First-principles data

Crystal & Symmetry & Functional & Remark & net magnetic moment μ [μ_B/atom] \\
\hline
Sc4As2S3 & Immm & r2SCAN+rVV10 & - & 0.00 \\
CuMoO3 & R-3m & r2SCAN+U+rVV10 & - & 0.00 \\
Cr2TcO6 & P42/mnm & r2SCAN+U & - & 0.78 \\
S & C2/c & r2SCAN+D4 & - & 0.00 \\
Y2TaO5 & P-1 & r2SCAN & - & 0.00 \\
Zn3MnVN4 & P2 & r2SCAN & - & 0.00 \\
(H3O)FeO(AsF6)2 & Pnma & r2SCAN+U+rVV10 & - & 0.00 \\
MgAu2S2 & I-42d & r2SCAN+rVV10 & - & 0.00 \\
LiFeSe2 & P3m1 & r2SCANh & - & 0.00 \\
Mn5Al2Si3 & P21 & r2SCAN & - & 1.23 \\
PtAu2ZrO5 & Pm & r2SCAN & - & 0.01 \\
In2Sb2Te3 & R-3m & rev-vdW-DF2 & - & 0.00 \\
MnFe3AlB4 & P42mc & r2SCAN & - & 0.80 \\
La2CuSiN4 & P-1 & r2SCAN & the magnetic order is undecided & 0.01 \\
HfMo4C5 & R-3m & PBEsol & - & 0.00 \\
BiNi3O6 & P212121 & r2SCAN+U+rVV10 & the magnetic order is undecided & 0.03 \\
ScAgC & P4/mmm & r2SCAN & - & 0.00 \\
AgCuFe2Te4 & I-4 & r2SCAN+rVV10 & - & 0.00 \\
NiAu2As2 & P4/mmm & r2SCAN+rVV10 & - & 0.00 \\
Al2Ge2O7 & P1 & PBEsol & - & 0.00 \\
TiNbMn3Al & P63mc & r2SCAN & - & 0.00 \\
MnFeO2(OH) & P21/m & r2SCAN+U+rVV10 & - & 0.00 \\
LuScVFe3 & Cmc21 & r2SCAN & - & 0.47 \\
FeRhAl2 & P4/mmm & revTPSS & the magnetic order is undecided & 0.12 \\
Bi2Ge2S5 & P-3m1 & r2SCAN+rVV10 & - & 0.00 \\
Ti2CO2 & Cmmm & r2SCAN+rVV10 & - & 0.00 \\
LiAg3Se2 & P-3m1 & r2SCAN+D4 & - & 0.00 \\
La2Yb2Te5 & Cmcm & r2SCAN & - & 0.00 \\
InReS3 & I-4m2 & r2SCAN+rVV10 & - & 0.00 \\
Zn3PtO5 & Pca21 & r2SCAN & - & 0.00 \\
Li3C2I & R3m & r2SCAN & - & 0.00 \\
Mn2FeCo & P4/mmm & r2SCAN & - & 0.00 \\